First-principles data

When elpasolite AlNaK2F6 ((111) biaxial strain, ε = +1.5%) is calculated with GGA-PBE, the total (electronic + ionic) dielectric constant is 7.9.
When Mg2CaSb2 in P-3m1 (uniaxial strain ∥ [1-100]: +1.2%) is calculated with GGA-PBE (remark: doubtful), the total (electronic + ionic) dielectric constant is 17.8.
When SnSi4C5 in I-4 is calculated with GGA-PBEsol, the total (electronic + ionic) dielectric constant is 11.4.
When Al2Ga2PAs3 in P-4m2 is calculated with GGA-PBEsol (remark: doubtful), the total (electronic + ionic) dielectric constant is 13.0.